First-principles data

At the vdW-DF-cx level, PtNi2GeSi2 (space group Pm, no. 6) shows a formation energy from the elements of -0.37 eV/atom. At the PBE level, PtPdSi2 (space group P21/m, no. 11) (remark: doubtful: it includes the strain energy of another functional's geometry) shows a formation energy from the elements of -0.57 eV/atom. At the SevenNet-0 (machine-learned potential) level, GaAlAsSb (space group P3m1, no. 156) shows a formation energy from the elements of -0.29 eV/atom. At the PBE level, TiTa2NbAl8 (space group Imm2, no. 44) (remark: doubtful: it includes the strain energy of another functional's geometry) shows a formation energy from the elements of -0.30 eV/atom.